DFT results

TASK predicts that InGa3AlAs2Sb3 (space group Cm) (at 4.5 GPa) has a computed bandgap energy of 1.2 eV.